First-principles data

HSE06+D3(BJ) gives TaNbO$_2$Br$_4$I$_2$ (Cm) a computed min. direct gap of 1.829 eV. DFT (r2SCAN) predicts that the copper bismuth titanium sulfide CuBiTiS$_4$ (Imma) (lattice fixed to that of CuBiHfS$_4$) has a mean nearest-neighbour (NN) spacing of 2.458 Å and a mean bond length between the Ti site and its 6 nearest neighbours of 2.516 Å.